Task: estimate the r²SCAN result for the P_Sn + Sn_P antisite pair in SnP in No. 107 (charge: 0).
Answer: energy to exchange two nearby atoms 1.12 eV

Q: What does r²SCAN give for an alpha-Ga4GeO8(2 0 -1) slab (terminated by O over Ga)?
A: The filled surface states above valence top is 1.00 eV and the tensile surface stress averaged over directions is 1.4 N/m.

Q: What does r²SCAN give for a dilute Cu dopant in Sc4SeS2 in No. 166 (remark: it replaces Se)?
A: The heat of solution at saturation is 0.54 eV and the change of volume is -2.8 Å³ per solute atom.

Task: estimate the r2SCAN with HSE06 band edges result for a P atom occupying a S lattice site (PS) in hexagonal Ga2S3 (site 6a at 0.0 0.35 0.87).
Answer: emission width at 300 K (electron capture at charge 0) 0.42 eV

Q: What does r²SCAN give for the (100) surface of MgCu4In in F-43m (ending in Mg over 2 Cu)?
A: The work function is 3.53 eV.

Q: What does r2SCAN on a learned potential's paths give for Mg vacancy migration in antifluorite Mg2Ge in No. 225 (ion charge: 2, path: the easiest)?
A: The migration barrier is 0.51 eV.

Q: What does r²SCAN give for Mg on Hf's site next to Sr on Hf's site in HfO2 in Pca21 (remark: the host may rearrange around Mg_Hf–Sr_Hf(-2))?
A: The metastable transition level above valence band (-1/-2) is 0.47 eV and the metastable transition level above valence band (-2/-3) is 1.22 eV.

Q: What does DD-RSH-CAM give for a vanadium atom occupying a La lattice site in rhombohedral LaOF in No. 166 (remark: further charges may be stable)?
A: The transition level above valence band (+2/+1) is 2.70 eV, the transition level below conduction band (+2/+1) is 4.83 eV, the transition level above valence band (+1/0) is 3.52 eV, the transition level below conduction band (+1/0) is 4.02 eV, the transition level above valence band (0/-1) is 5.16 eV and the transition level below conduction band (0/-1) is 2.38 eV.

Q: What does r2SCAN with HSE06 band edges give for an Al atom occupying a Zn lattice site (AlZn) in CdZn4Se5 in No. 119 (site 4e at 0 0 0.39)?
A: The transition level above valence band (+1/0) is 2.09 eV and the transition level below conduction band (+1/0) is 0.02 eV.

Task: estimate the HSE result for an In–Te defect pair (InSi–TeSi) in Si.
Answer: transition level above valence band (+1/0) 1.06 eV and transition level below conduction band (+1/0) 0.08 eV

Q: What does r²SCAN give for a random alloy of Ba0.5Sr1.5CuO3 in Immm?
A: The mean nearest neighbour distances (Ba–O) is 2.70 Å and the mean nearest neighbour distances (Sr–O) is 2.62 Å.

Q: What does r2SCAN+rVV10 give for a SbSiSe3(10-17) slab in No. 148 (terminated by Se over Se (out of SiSe), Si (out of SiSe), SbSe and Se, from the bulk band edges)?
A: The electron affinity is 4.36 eV.